We ran r2SCAN meta-GGA on La$_4$Ir$_3$Ga$_{16}$ (P4/mmm, No. 123) and found that its ε″ (interband, 0.5 eV) is 25, its ε″ (interband, 0.75 eV) is 23, its ε″ (interband, 1 eV) is 26, its ε″ (interband, 1.25 eV) is 36, its ε″ (interband, 1.5 eV) is 38 and its ε″ (interband, 2 eV) is 26.

We ran r2SCAN meta-GGA on Sr$_2$YIn$_3$ (Cmmm, No. 65) and found that its volume-specific absorption cross-section σ$_{abs}$/V of a small sphere in H₂O (400–700 nm) is 20 μm²/μm³ and its volume-specific absorption cross-section σ$_{abs}$/V of a small sphere in H₂O (700–1350 nm) is 6.7 μm²/μm³.

We ran r2SCAN meta-GGA on Sc$_5$MgPd$_4$ (P4/mmm, No. 123) and found that its plasma energy ħω_p is 5.27 eV, its root mean square (RMS) electron velocity on the Fermi surface is 5.52 ×10⁵ m/s, its λ × ρ$_0$ is 10.2 ×10⁻¹⁶ Ω m², its ħω_p,min is 4.52 eV, its maximum Drude plasma frequency is 5.61 eV and its figure of merit ρλ along the optimal transport axis is 9.48 ×10⁻¹⁶ Ω m².

We ran HSE06 hybrid DFT on YAuOSe (Cmme) and found that its computed energy band gap is 1.26 eV.

When BaCo(PO$_4$)$_2$ (C2/m, No. 12) is calculated with r2SCAN+U, the first-neighbor distance r(P–O) is 1.52 Å, the first-neighbor distance r(Co–O) is 1.81 Å and the first-neighbor distance r(Ba–O) is 2.76 Å.

When Ba$_2$Pt$_4$InGe$_3$ (P$\bar{4}$m2, No. 115) is calculated with r2SCAN meta-GGA, the mean Bader basin volume V$_{Bader}$ of Ba is 23.8 Å3, the mean Bader basin volume V$_{Bader}$ of Pt is 24.6 Å3, the mean Bader basin volume V$_{Bader}$ of In is 18.4 Å3 and the mean Bader basin volume V$_{Bader}$ of Ge is 17.2 Å3.

We ran r2SCAN meta-GGA on Mg$_2$CuSn (P2$_1$/m, No. 11) and found that its ε″ (interband, 0.5 eV) is 67, its ε″ (interband, 0.75 eV) is 45, its ε″ (interband, 1 eV) is 31, its ε″ (interband, 1.25 eV) is 27, its ε″ (interband, 1.5 eV) is 24 and its ε″ (interband, 2 eV) is 26.

When Hf$_4$Ni$_3$Pt (Pmm2, No. 25) is calculated with r2SCAN meta-GGA, the formation energy per atom is -0.66 eV per atom.

When C$_{13}$H$_{11}$F$_6$N$_4$P (P2$_1$/m, No. 11) is calculated with r2SCAN+rVV10 shifted to the HSE06 gap, the refractive index n for 589 nm light polarised at 25° to the c axis is 1.50, the principal refractive index at 589 nm (11° from a) is 1.82 and the refractive index for 589 nm light polarised parallel to the b-axis is 1.97.

When Ru$_2$ZnSn (Fm$\bar{3}$m, No. 225) is calculated with r2SCAN meta-GGA, the unscreened Drude ħω_p is 6.66 eV, the lowest bulk plasmon energy is 18.09 eV, the solar absorptance α$_s$ (opaque) is 39 %, the visible light transmittance of a 10 nm film is 32 % and the average interband ε₂ between 800 and 2500 nm is 8.5.

We ran r2SCAN meta-GGA on TiVMo$_3$ (Cmcm, No. 63) and found that its mean Bader basin volume V$_{Bader}$ of Ti is 10.3 Å3, its mean Bader basin volume V$_{Bader}$ of V is 11.0 Å3 and its mean Bader basin volume V$_{Bader}$ of Mo is 18.1 Å3.

We ran r2SCAN+rVV10 on KAgAl2Cl8 (R-3) and found that its effective mass of electrons is 0.49 m_0.